First-principles data

When HfCp(NMe2)3 adsorbed on hydroxylated bixbyite In2O3(111), with 3.4 bridging OH per nm² (non-dissociative adsorption, θ = 0.56 nm⁻²) is calculated with r²SCAN+rVV10 (remark: a bond of the surface opens), the shortest bond from adsorbate N to surface In is 2.50 Å, the shortest bond from adsorbate Hf to surface H is 2.35 Å, the shortest bond from adsorbate Hf to surface O is 2.08 Å, the shortest hydrogen bond (O-H···N, from the surface's H to the acceptor) is 1.75 Å, the largest change in Hf-N bond length on adsorption is 0.178 Å and the largest change in Hf-C bond length on adsorption is 0.117 Å.